Q: What does MS1 give for orthorhombic Bi1 La1 Te1 (100) [Pnma] (4.0 Å thick) (remark: doubtful)?
A: The WF is 4.0 eV.

Task: estimate the DFT (LDA) result for tetragonal In4 Sb1 Te3 (100) [I4/mmm] (9.2 Å thick).
Answer: WF 4.6 eV